Calculated properties

Compound  Symmetry  Functional  Result
Nd3Ag4Sn4  Immm  DFT (r2SCAN)  total DOS at the Fermi energy calculated with SOC 0.21 per eV per atom
MnPtZn2  Fm-3m  DFT (r2SCAN)  total DOS at the Fermi energy calculated with SOC 0.30 per eV per atom; E_coh (SOC) 3.27 eV atom⁻¹
Tl4UTe5  I4/m  r²SCAN+rVV10  total DOS at the Fermi energy calculated with SOC 0.42 per eV per atom
Pd2PtSe6  C2/m  r²SCAN+rVV10  total DOS at the Fermi energy calculated with SOC 0.15 per eV per atom